orthorhombic AlIrO4 (No. 65)
functional: r2SCAN
largest spin moment within a sphere: 0.67 μB

tetragonal CaPd5Sn (No. 123)
functional: r2SCAN
mean Bader basin volume (Ca): 11.5 Å³
mean Bader basin volume (Pd): 19.6 Å³
mean Bader basin volume (Sn): 16.5 Å³

monoclinic C15H16Cl4S2Sn (No. 15)
functional: r2SCAN+rVV10
mean Bader charge (Sn): 1.97 e
mean Bader charge (C): -0.05 e
mean Bader charge (H): 0.07 e
mean Bader charge (S): 0.01 e
mean Bader charge (Cl): -0.61 e

tetragonal Eu5Sn3H (No. 140), Sn-119 Moessbauer spectrometry
functional: r2SCAN
mean isomer shift against CaSnO3 or SnO2: 1.87 mm/s

tetragonal Ru2Zn2Ge (No. 127)
functional: r2SCAN
unscreened plasma energy of free electrons: 2.81 eV
least unscreened plasma energy over polarisations: 2.01 eV
lowest plasmon: 15.11 eV
sunlight absorbed by an opaque piece: 48 %
daylight through a 10 nm film: 28 %
width of hyperbolic range: 0.37 eV

orthorhombic RhPdSn (No. 62)
functional: r2SCAN
interband ε2 (3 eV): 10
interband ε2 (5 eV): 8.3

tetragonal TaCu4Zn5 (No. 123)
functional: r2SCAN
wavelength (dip in reflectance): 410 nm
reflectance (dip in reflectance): 44 %

Zr6NiAs2 (P-62m)
functional: r2SCAN
unscreened plasma energy of free electrons: 3.12 eV
least unscreened plasma energy over polarisations: 2.08 eV
lowest plasmon: 17.73 eV
sunlight absorbed by an opaque piece: 44 %
daylight through a 10 nm film: 23 %
width of hyperbolic range: 0.00 eV